Computed values

L12 trinickel aluminide by HSEsol => calculated E_g 0.00 eV; vs experimental value: band gap = 0 eV (Cu3Au type, a metal, no gap)
GaInCa3, (001)-oriented slab, ~8 Å thick ({110} of the parent tetragonal lattice), outermost Ca replaced by Ba by HISS => N(E) within ~0.2 eV of E_F 0.673 states/eV per atom
Ra2VNbO6 in I4/mmm, Gd substituting for Ra, 1 in 6 by DFT (PBEsol) (remark: not the ground state) => spin polarization ratio near the Fermi energy -4.23 %, largest local spin magnetic moment μ_spin 6.771 μ_B
rhombohedral VTaHfC2 in R3m, #160, B_C center (next to 3 Ta and 3 V), 1 in every 14 substituted by HSE06 hybrid DFT => N(E) within ~0.4 eV of E_F 0.412 states/eV per atom
cubic Bi3Y4 in I-43d, #220, neutral Y_i center, 28-atom simulation cell by DFT (PBEsol) => N(E) within ~0.4 eV of E_F 0.892 states/eV per atom
Y2VIr2Rh in C2/m by DFT (PBEsol) => cell volume per atom 17.3 Å³/atom
trigonal Pt3Zr2Se10 in P-3m1, #164, Cl_Se center (site 4 of 5), 1 in every 30 substituted by r²SCAN+rVV10 => substitutional energy -0.70 eV
tetragonal Al5Mn2Sc in I4/mmm, #139 by DFT (PBEsol) => N(E) within ~0.4 eV of E_F 0.490 states/eV per atom, spin polarization ratio near the Fermi energy -18.20 %, largest local spin magnetic moment μ_spin 2.179 μ_B